First-principles data

According to BEEF-vdW, the (11-20) surface plane of ordered Ti2Ga0.5Al0.5N [#187] (thickness t = 7.4 Å) has a work function of 3.6 eV.

According to LDA, the (100) surface plane of La4Sn2O [#139] (thickness t = 7.2 Å) (remark: doubtful: it includes the strain energy of another functional's geometry) has a γ_surf of 1.0 J/m².

According to EAM (force field), Pt2Cu3 [#123] (remark: doubtful: it relaxed to a cell whose proportions differ from the given one's by over 8%) has a second-order elastic constant C44 of 79.30 GPa and a Poisson's ratio (Voigt–Reuss–Hill average) of 0.364.

At the HSE06 level, Pt at the Pd position (Pt_Pd) (4-fold site) in Ca2MgPd3As4 [#115] (site fraction 1/12) shows a DOS near E_F (about ±0.4 eV) of 0.299 states/eV per atom.

At the HSE12+SOC level, the (100) surface plane of Pb3CdS4 [#44] (thickness t = 10.1 Å) shows a calculated lowest direct bandgap of 1.599 eV.

According to MACE-MPA-0+D3(BJ) (machine-learned potential), Cd substituting for Zn in ilmenite-type ZnGeO3 [R-3] (1 in 8) has an energy of substitution of 0.9 eV.

At the PBEsol+D3(BJ) level, P at the Te position (P_Te) (next to 1 Bi and 5 Sb) in a sheet of BiSb3Se4Te2 (site fraction 1/4) (remark: doubtful) shows a work function of 5.6 eV.

At the rVV10 level, a neutral O interstitial defect (O_i) in TiMo3Se7Te [#1] (24-atom simulation cell) (remark: doubtful: the average over energy may be far from the value at the Fermi level itself, and can even change the other way) shows a DOS near E_F (about ±0.4 eV) of 0.209 states/eV per atom.

According to vdW-DF3-opt1, the (100) surface plane of Y2RhSn [#11] (thickness t = 11.6 Å) has a work function of 4.0 eV.

According to PET-OMat-S (machine-learned potential), Ti at the Zr position (Ti_Zr) in LaZrTe3 [#12] (site fraction 1/6) has an energy of substitution of 0.5 eV.

At the PBEsol level, AlB2-type MgB2 [P6/mmm] shows a DOS near E_F (about ±0.4 eV) of 0.218 states/eV per atom.

According to AM05, Ti2MoPd [P4/mmm] has a DOS near E_F (about ±0.4 eV) of 0.773 states/eV per atom.

At the r²SCAN level, the (010) surface plane of YNiAl3 [#62] (thickness t = 8.0 Å) shows a γ_surf of 1.6 J/m².

According to HISS, RhBiS2 [R-3m] has an incompressibility of 102 GPa.

According to WC, La2AgCu [#26] has a DOS near E_F (about ±0.2 eV) of 0.775 states/eV per atom.

At the BEEF-vdW level, Sn at the Si position (Sn_Si) (next to 3 Pt and 6 Zr) in ZrPtSi [#157] (site fraction 1/9) shows an energy of substitution of 1.7 eV.

According to r2SCAN+SOC, the (110) surface plane of PdAu4Ag4 [#139] (thickness t = 12.2 Å) has a work function of 4.6 eV.

According to HSE06, the (010) surface plane of NaLiTe [#62] (thickness t = 6.8 Å) has a γ_surf of 0.4 J/m².

At the MS-PBEl level, Nb5Au [Cmmm] shows a DOS near E_F (about ±0.4 eV) of 0.919 states/eV per atom.

At the HSE06 level, a neutral Mg antisite on the Cu site (Mg_Cu) in Mg3RhCu2 [#164] (36-atom simulation cell) shows a DOS near E_F (about ±0.4 eV) of 0.339 states/eV per atom.

According to r²SCAN, the (100) surface plane of YAgSnTe3 [#11] (thickness t = 8.5 Å) has an ionization energy of 4.3 eV.

At the PBEsol level, BaScSi [P4/nmm] shows an atomic volume of 28 Å³ per atom.

At the r2SCAN+SOC level, MoO2 (molybdenum dioxide) [#225] shows a magnetic moment of 0.7 μB/atom.

According to HSE06, the (100) surface plane of SrPtAuAl5 [#44] (thickness t = 10.3 Å) has a DOS near E_F (about ±0.2 eV) of 0.318 states/eV per atom.